Computed values

| Formula | Space group | System | Method | Calculated Eg [eV] |
|---|---|---|---|---|
| HfSnO4 | P21/m | -1% (010) biaxial strain | vdW-DF-cx | 2.77 |
| InGa2AlO6 | R3 | - | DFT (LDA) | 2.69 |
| Li2HfWO6 | C2 | +1.6% uniaxial deformation along [001] | DFT (PBEsol) | 3.45 |
| RuO4 | C2/c | -1.5% biaxial strain in the (100) plane | DFT (LDA) | 1.99 |
| InGa5P3As3 | Cm | -1.5% (001) biaxial strain | HSE06@PBE | 1.50 |
| TiAl3O6 | R3 | - | HSE03 | 0.00 |
| ordered In0.5Al1.5O3 | R-3 | - | DFT (PBEsol) | 3.76 |
| Sc2Ru3Cu3C2 | P4mm | - | DFT (r2SCAN) | 0.00 |